DFT results

## a shorted capacitor of polar (Pca21) Hf0.5Zr0.5O2 (001) between W(110) electrodes, 8 cation planes thick, ordered alloy, bcc W strained to fit the film, abrupt single-domain model, polarization counted from cubic fluorite, with Mo in place of the metal of the electrode's first plane at its top interface, at the top electrode
r²SCAN+rVV10 results
remark: this method missed its lab check; includes any change in the interface's bonding
n-type SBH difference between polarization states (away from minus toward the electrode): 0.02 eV
effective screening length of the metal–ferroelectric interface: 0.001 Å

## polar Pca2_1 Hf0.5Zr0.5O2(001) slab between the Ti faces of two TiN(111) electrodes shorted together, 8 cation planes thick, ordered alloy, rock-salt TiN strained to fit the film, abrupt single-domain model, polarization counted from cubic fluorite, with 1 O removed for each outermost cation at its top interface, at the bottom electrode
PBEsol on r²SCAN+rVV10 geometries results
remark: the same calculation in r2SCAN+rVV10 missed its lab check; a band edge is near the Fermi level in r2SCAN+rVV10, so carriers may spill into the film; electrons in the film probably pin an interface's barrier; includes any change in the interface's bonding
n-type SBH difference between polarization states (away from minus toward the electrode): 0.36 eV

## wurtzite Al0.67Sc0.33N(0001) capacitor with short-circuited Mo(110) electrodes, 8 cation planes thick, ordered alloy with zigzag chains of the rarer cation, bcc Mo strained to fit the film, abrupt single-domain model, with Ta in place of the metal of the electrode's first plane at its top interface, at the bottom electrode
RPBE on r²SCAN+rVV10 geometries results
remark: the same calculation in r2SCAN+rVV10 missed its lab check; includes any change in the interface's bonding
n-type SBH difference between polarization states (away from minus toward the electrode): -0.40 eV